First-principles data

GW (G0W0 from HSE06) run on K3OBr (P4/mbm), neutral Br vacancy, 30-atom cell finished: calculated energy separation between the highest filled and lowest empty states = 1.654 eV
DFT (PBEsol) run on Cd₇ZnSe₅Te₃ (P3m1) finished: calculated energy separation between the highest filled and lowest empty states = 0.037 eV
hybrid DFT (HSE06) run on La₅Y₃Sb₈ (R3̄m), neutral La_Y, supercell size: 32 atoms finished: calculated energy separation between the highest filled and lowest empty states = 0.000 eV
DFT (r2SCAN) run on AgInSe2 (R-3m), Cd substituting for Ag, 1 in 7 finished: calculated energy separation between the highest filled and lowest empty states = 0.000 eV
DFT (r2SCAN) run on anti-bixbyite zinc nitride, Ge_Zn, on 1 of 24 sublattice sites finished: calculated energy separation between the highest filled and lowest empty states = 0.000 eV
hybrid DFT (HSE06) run on In₂Ga₄P₃As₃ (P1), neutral V_Ga (next to 1 As and 3 P), supercell size: 24 atoms finished: calculated energy separation between the highest filled and lowest empty states = 0.000 eV
DFT (PBEsol) run on InAsS₄ (I4̄), Ru_As, on 1 of 5 sublattice sites finished: calculated energy separation between the highest filled and lowest empty states = 0.268 eV
DFT (LDA) run on In₃AlAs₄ (P3m1), neutral In_Al, supercell size: 32 atoms finished: calculated energy separation between the highest filled and lowest empty states = 0.000 eV
HSE06+D3(BJ) run on InSiTe₃ (P3̄1m), Bi_Si, 8.33% Bi substitution finished: calculated energy separation between the highest filled and lowest empty states = 0.000 eV
r2SCAN+D3(BJ) run on AgHg₂InS₄ (Cm), Cu_Hg (site 1 of 2), on 1 of 8 sublattice sites finished: calculated energy separation between the highest filled and lowest empty states = 0.000 eV
DFT (r2SCAN) run on ScInSe₂ (R3m) finished: calculated energy separation between the highest filled and lowest empty states = 0.181 eV
DFT (PBEsol) run on Cd₃ZnS₃Te (P1), Ag_Cd (site 2 of 6), on 1 of 12 sublattice sites finished: calculated energy separation between the highest filled and lowest empty states = 0.000 eV
HSE06+D3(BJ) run on laitakarite (Bi4Se3) (R-3m), V substituting for Bi (3-fold site), 1 in 16 (remark: doubtful: the moment doesn't fit the electron count, so bands are partly filled on this k-mesh) finished: calculated energy separation between the highest filled and lowest empty states = 0.000 eV, total spin magnetic moment of the cell = 3.758 Bohr magnetons, highest spin moment of any atom = 2.813 Bohr magnetons
DFT (r2SCAN) run on Ga₂Al₄N₃P₃ (Cm), Fe_Ga (4-fold site), on 1 of 4 sublattice sites finished: calculated energy separation between the highest filled and lowest empty states = 0.192 eV
hybrid DFT (HSE06) run on B3Si (Imma), Cl substituting for B (site 2 of 4), 1 in 48 finished: calculated energy separation between the highest filled and lowest empty states = 0.749 eV
DFT (r2SCAN) run on SnSi₄C (P3m1) finished: calculated energy separation between the highest filled and lowest empty states = 0.037 eV